HSE gives an N vacancy near the interface of pseudomorphic Al0.25Ga0.75N on GaN(0001) (0.9 Å into the GaN from interface 2, the N face, (000-1), of GaN against Al0.25Ga0.75N, at a site bonded to 1 Al + 3 Ga) (remark: one site in one model; this method missed its lab check) an isotropic hyperfine coupling constant A_iso of the 69Ga nucleus with the most spin density, charge state +2 of 80.2 MHz.
HSE06 on r2SCAN geometries predicts that an O atom (neighbours Zn at 1.82 Å (which has 3 O), In at 2.10 Å (5 O), In at 2.23 Å (5 O); 3.91 Å from the defect) at an O vacancy (charge 0; the missing O was bonded to 3 In and 1 Ga; nearest metals In at 2.0 Å, Ga at 2.0 Å, In at 2.2 Å, In at 2.5 Å and Zn at 3.5 Å) in InGaZnO4 in a low-density amorphous state at 4.75 g/cm³ (remark: such values missed their lab check; a learned potential made the glass) has a ¹⁷O quadrupolar coupling constant C_Q of 4.21 MHz and an asymmetry parameter η of the electric field gradient tensor of 0.65.
RPBE//rev-vdW-DF2 predicts that the reaction 20 NiSi2(s) + Ni(iPr-dad)2(g) → Si3N4(s) + 21 NiSi(s) + 16 SiC(s) + 16 H2(g) (iPr-dad: 1,4-diisopropyl-1,4-diazabutadiene) (remark: this method missed its lab check, putting depositions too far uphill) has an electronic energy change of the reaction, ΔE of -8.10 eV, a reaction free energy at 200 °C with each gas at 1 bar of -18.71 eV, a reaction free energy at 300 °C with each gas at 1 bar of -20.17 eV and a reaction free energy at 400 °C with each gas at 1 bar of -21.67 eV.
transition-state theory on HSE06-D3(BJ)//r2SCAN+rVV10 gives the reaction CH3* + H* → CH4(g) (recombinative desorption) at neighbouring atoms of two dimers in one row (Si-CH3 and Si-H) on H/Si(001)-(2×1), H-covered everywhere but the reaction site (lateral cell area of 2.36 nm²) (remark: r2SCAN+rVV10 missed its lab check on barriers; a state with two lone dangling bonds may have a lower, spin-polarized form) a log10 of the rate constant in s⁻¹ at 400 °C of -9.2, a log10 of the rate constant in s⁻¹ at 600 °C of -4.1, a log10 of the rate constant in s⁻¹ at 800 °C of -0.8 and a log10 of the rate constant in s⁻¹ at 1000 °C of 1.4.